Pt$_{3}$Cu$_{3}$Ga$_{2}$ (Pmmm)
functional: PBEsol
B$_{0}$: 201 GPa

BaMgAl$_{3}$ (I$\bar{4}$m2)
functional: HSE06
B$_{0}$: 48 GPa

Sr$_{2}$CdPBi (P4/mmm)
functional: PET-MAD-S 1.6 (machine-learned potential)
B$_{0}$: 36 GPa

Ni$_{2}$CuSn (P4/mmm)
functional: PET-OMat-S (machine-learned potential)
B$_{0}$: 147 GPa

Rb$_{2}$Hg$_{3}$Pb$_{2}$S$_{8}$ (P$\bar{1}$)
functional: PET-MAD-S 1.6 (machine-learned potential)
B$_{0}$: 16 GPa

V2Pd3 (I4/mmm)
functional: MEAM (force field)
B$_{0}$: 215 GPa

Cd$_{2}$Zn$_{4}$SSe$_{5}$ (Cm)
functional: Stillinger-Weber (force field)
B$_{0}$: 64 GPa

CuFeSb (P4/nmm)
functional: r2SCAN
B$_{0}$: 106 GPa